DFT results

r2SCAN+rVV10 predicts that YBrCl4 (P21) (species: Cl2, start: crystal) has a first-step weight loss due to Cl2 release of 11.4 %.